First-principles data

crystal, system, theory, remark, "Hf 4f7/2 BE (vs. E_vac of the adsorbate-free surface, one-point calibration to experiment) [eV]"
pristine monoclinic HfO2(001), "surface Hf atom (bonded to 6 O; 0.9 Å below the adsorbate-free surface's top heavy atom) beside reacted iPrOH (split into C3H7O (on Hf) and H (on O)), 0.95 nm⁻² coverage", PBEsol ΔSCF on r2SCAN+rVV10 geometries, "its lab check passed, but had no case like this; the surface is metastable, as it has a lower form; its calibration, in a metal, may not carry over; other products may be lower; less sure for a transition metal in a compound", 21.86